Calculated properties

Si: silicon with 3 B added and 1 Si removed, in charge state −1, structure 55c7c5; PBEsol; total energy change from the initial state: -0.88 eV
BN: monolayer hexagonal BN with 3 Si added, structure 7e88e7; PBEsol; total energy change from the initial state: -6.76 eV
HfO2: monoclinic HfO2 with 1 Ti and 2 H added, and 1 Hf removed, structure ff66be; PBEsol; total energy change from the initial state: -1.36 eV